DFT results

Within SCAN, ordered InSe0.75S0.25 in Pm-3m (remark: doubtful: it includes the strain energy of another functional's geometry) is found to have an InSe–InS mixing energy (Fm-3m endmembers as reference) of 6.610 meV per atom.